Calculated properties

According to r²SCAN+rVV10, ZnCd2 (P-3m1) has a total magnetic moment per atom of 0.00 μB/atom.
At the r2SCAN meta-GGA level, AlGeTaO6 (Pbcn) shows a total magnetic moment per atom of 0.00 μB/atom.